[MACE-MPA-0 (machine-learned potential)] UNiPt4 (space group F-43m): energy of formation = -0.4 eV/atom
[PBEsol] KTaO3 (space group Pm-3m), W substituting for Ta, 1 in 8 (remark: doubtful): net spin moment of the cell = 0.324 μB, largest spin moment on one atom = 0.045 μB
[HSE06] SrPbSSe (space group R3m): lattice constant a = 4.326 Å, lattice constant c = 21.27 Å, density = 5.867 g/cm³, mean distance to the nearest neighbour = 3.031 Å, mean distance from Se to its 6 nearest neighbours = 3.100 Å
[HSE06] TiRuP(10-10) surface (space group P-62m), slab thickness = 21.5 Å (remark: doubtful: it includes the strain energy of another functional's geometry): surface energy = 2.7 J/m2
[PET-OMat-S (machine-learned potential)] Ge5SiC2 (space group Pm): energy of formation = 0.5 eV/atom
[r2SCAN] Ag2ClBr (space group Fmm2), (010) surface, 17.7 Å film: electron affinity = 4.4 eV
[r2SCAN] NiCu2 (space group P-3m1), neutral missing Ni atom, 27 atoms/cell (remark: doubtful): net spin moment of the cell = 4.058 μB
[r2SCAN+rVV10] In2MnTeO8 (space group Cmmm) (remark: doubtful): hole mass (harmonic mean over directions) = 5.255 m_e